PBEsol on HSE06 geometries gives a boron dopant on a gallium site neighboring a manganese dopant on a gallium site in wurtzite GaN in P63mc (charge +2, spin 1, about Cs symmetry, nucleus: Ga with 4 N at 1.92 to 2.00 Å, 3.16 Å from the atom with the most spin, mean of 2 alike) (remark: the isotropic part lacks core polarization) a ⁶⁹Ga isotropic hyperfine coupling of 30.4 MHz and a b(⁶⁹Ga) (axial hf term, A∥ = a + 2b) of 2.91 MHz.